AgW3 (Fm-3m, #225) was studied in vdW-DF-cx, where its formation enthalpy equals 0.68 eV per atom.
ordered Hf0.5Ti0.5Ge0.5Si1.5 (C2, #5) was studied in MACE-MPA-0 (machine-learned potential), where its formation enthalpy equals -0.45 eV per atom.
Within PBEsol, ThSc3As4 (Pm-3m, #221) is found to have a formation enthalpy of -1.32 eV per atom.
LiTaO3 (R-3c) was studied in WC, where its formation enthalpy equals -2.92 eV per atom. When LiTaO3 (hexagonal, R3c) is measured, the formation enthalpy is -1419.2 kJ/mol (298 K).